Computed values

With r2SCAN+rVV10, we obtain for YBi₂O₆ (yttrium bismuth oxide) (I4/mmm, tetragonal) a shear modulus G of 40 GPa and a Young's modulus E of 110 GPa.
Calculations on ordered Mg₀.₂Zn₀.₈Se (I4̄m2, tetragonal) with r2SCAN+rVV10 yield a shear modulus G of 26 GPa and a Young's modulus E of 69 GPa.
Calculations on Hf₃CO₄ (R3̄m, rhombohedral) with r²SCAN yield a shear modulus G of 122 GPa and a Young's modulus E of 315 GPa.
With r2SCAN+rVV10, we obtain for Zr15Ag2Hg2Sb (R-3c) a shear modulus G of 61 GPa and a Young's modulus E of 154 GPa.
With r2SCAN+rVV10, we obtain for AgGaP₂S₆ (P3̄1c, trigonal) a shear modulus G of 19 GPa and a Young's modulus E of 48 GPa.
With r²SCAN, we obtain for Ni₃(O₂)₄ (R3̄, rhombohedral) a shear modulus G of 82 GPa and a Young's modulus E of 207 GPa.
Calculations on ZnGe₂P₂ (I4₁/amd, tetragonal) with r²SCAN yield a shear modulus G of 52 GPa and a Young's modulus E of 128 GPa.
Calculations on GeOsSe (Pmn2₁, orthorhombic) with r²SCAN yield a shear modulus G of 111 GPa and a Young's modulus E of 267 GPa.
Calculations on Zr₃Os₃GeP₂ (P6̄2m, hexagonal) with r²SCAN yield a shear modulus G of 114 GPa and a Young's modulus E of 294 GPa.
With r2SCAN+U, we obtain for BaCeO₃ (barium cerium oxide) (Pnma, orthorhombic) a shear modulus G of 51 GPa and a Young's modulus E of 133 GPa.
Calculations on K4Na4Tl3InAl4F24 (P-42m) with r2SCAN+rVV10 yield a shear modulus G of 27 GPa and a Young's modulus E of 70 GPa.
With r²SCAN, we obtain for AcRuGe (P4/nmm) a shear modulus G of 36 GPa and a Young's modulus E of 89 GPa.
Calculations on Pt2BiSb (Pbcm) with r2SCAN+rVV10 yield a shear modulus G of 34 GPa and a Young's modulus E of 93 GPa.
With r²SCAN, we obtain for HgB₄Se₄ (P3̄m1, trigonal) a shear modulus G of 28 GPa and a Young's modulus E of 67 GPa.
With r²SCAN, we obtain for CaMg2Zr3N6 (P-3m1) a shear modulus G of 131 GPa and a Young's modulus E of 318 GPa.
Calculations on Cr₂Si₉C₉P₄ (R3m, rhombohedral) with r²SCAN yield a shear modulus G of 165 GPa and a Young's modulus E of 390 GPa.